Calculated properties

At the r2SCAN+rVV10 level, HgCd₄Se₅ (R3m, rhombohedral) (absolute temperature 300 K) shows a lattice contribution to the thermal conductivity of 1.4 W/(m K), a lattice thermal conductivity κ_l in the absence of isotopic disorder of 1.4 W/(m K), a lattice thermal conductivity including grain-boundary scattering (100 nm grains) of 1.1 W/(m K), a phonon thermal diffusivity of 0.98 mm²/s, an isochoric heat capacity per unit volume of 1.40 MJ/(m³ K) and a mode-heat-capacity-weighted average anharmonic linewidth as a percentage of frequency of 4.7.
At the DFT (r2SCAN) level, La₂GaSbO₇ (Imma, orthorhombic) (absolute temperature 300 K) shows a lattice contribution to the thermal conductivity of 3.4 W/(m K), a lattice thermal conductivity κ_l in the absence of isotopic disorder of 3.4 W/(m K), a lattice thermal conductivity including grain-boundary scattering (100 nm grains) of 2.6 W/(m K), a phonon thermal diffusivity of 1.4 mm²/s, an isochoric heat capacity per unit volume of 2.48 MJ/(m³ K) and a mode-heat-capacity-weighted average anharmonic linewidth as a percentage of frequency of 3.3.
At the DFT (r2SCAN) level, TaNbO2N2 (C2/m) (at 600 K) shows a lattice contribution to the thermal conductivity of 4.2 W/(m K), a lattice thermal conductivity κ_l in the absence of isotopic disorder of 4.2 W/(m K), a lattice thermal conductivity including grain-boundary scattering (100 nm grains) of 3.3 W/(m K), a phonon thermal diffusivity of 1.5 mm²/s, an isochoric heat capacity per unit volume of 2.80 MJ/(m³ K) and a mode-heat-capacity-weighted average anharmonic linewidth as a percentage of frequency of 5.1.
According to DFT (r2SCAN), BaIn₂Si₃O₁₀ (P2₁/m, monoclinic) (absolute temperature 600 K) has a lattice contribution to the thermal conductivity of 2.1 W/(m K), a lattice thermal conductivity κ_l in the absence of isotopic disorder of 2.1 W/(m K), a lattice thermal conductivity including grain-boundary scattering (100 nm grains) of 1.8 W/(m K), a phonon thermal diffusivity of 0.74 mm²/s, an isochoric heat capacity per unit volume of 2.87 MJ/(m³ K) and a mode-heat-capacity-weighted average anharmonic linewidth as a percentage of frequency of 3.8.
At the r2SCAN+rVV10 level, HfP₂S₆ (R3, rhombohedral) (absolute temperature 600 K) shows a phonon thermal conductivity along the a axis of 3.5 W/(m K), a κ_L,b of 3.5 W/(m K) and a lattice thermal conductivity along the c axis of 0.77 W/(m K).
At the DFT (r2SCAN) level, SrCaGa₂N₂ (P4mm, tetragonal) (absolute temperature 600 K) (remark: metallic, and in good metals electrons carry most of the heat; the lattice part leaves out scattering by electrons, so may be too high) shows a lattice contribution to the thermal conductivity of 1.2 W/(m K), a lattice thermal conductivity κ_l in the absence of isotopic disorder of 1.2 W/(m K), a lattice thermal conductivity including grain-boundary scattering (100 nm grains) of 1.1 W/(m K), a phonon thermal diffusivity of 0.53 mm²/s, an isochoric heat capacity per unit volume of 2.30 MJ/(m³ K) and a mode-heat-capacity-weighted average anharmonic linewidth as a percentage of frequency of 6.7.
According to r2SCAN+U, LiMnO(AsO₄) (P1̄, triclinic) (absolute temperature 600 K) has a phonon thermal conductivity along the a axis of 3.3 W/(m K), a κ_L,b of 3.6 W/(m K) and a lattice thermal conductivity along the c axis of 3.9 W/(m K).
At the DFT (r2SCAN) level, AgMgGaF6 (P-31c) (at 300 K) shows a lattice contribution to the thermal conductivity of 1.9 W/(m K), a lattice thermal conductivity κ_l in the absence of isotopic disorder of 1.9 W/(m K), a lattice thermal conductivity including grain-boundary scattering (100 nm grains) of 1.7 W/(m K), a phonon thermal diffusivity of 0.75 mm²/s, an isochoric heat capacity per unit volume of 2.59 MJ/(m³ K) and a mode-heat-capacity-weighted average anharmonic linewidth as a percentage of frequency of 3.4.
At the DFT (r2SCAN) level, beta-strontium monoaluminate (P6₃, hexagonal) (absolute temperature 300 K) shows a lattice contribution to the thermal conductivity of 1.6 W/(m K), a lattice thermal conductivity κ_l in the absence of isotopic disorder of 1.6 W/(m K), a lattice thermal conductivity including grain-boundary scattering (100 nm grains) of 1.5 W/(m K), a phonon thermal diffusivity of 0.75 mm²/s, an isochoric heat capacity per unit volume of 2.11 MJ/(m³ K) and a mode-heat-capacity-weighted average anharmonic linewidth as a percentage of frequency of 3.5.
According to r2SCAN+U, BaV₃O₈ (P1̄, triclinic) (absolute temperature 600 K) has a phonon thermal conductivity along the a axis of 1.9 W/(m K), a κ_L,b of 1.8 W/(m K) and a lattice thermal conductivity along the c axis of 1.2 W/(m K).
According to DFT (r2SCAN), lanthanum indium oxide (P6₃cm, hexagonal) (absolute temperature 300 K) has a phonon thermal conductivity along the a axis of 12 W/(m K), a κ_L,b of 12 W/(m K) and a lattice thermal conductivity along the c axis of 13 W/(m K).
According to DFT (r2SCAN), Al2GeS (I-42d) (at 300 K) has a phonon thermal conductivity along the a axis of 16 W/(m K), a κ_L,b of 16 W/(m K) and a lattice thermal conductivity along the c axis of 17 W/(m K).